{"formula": "MnBr4", "sg": "C2/c", "xc": "r²SCAN+U+rVV10", "minimum Mn–Br interatomic distance [Å]": 2.40}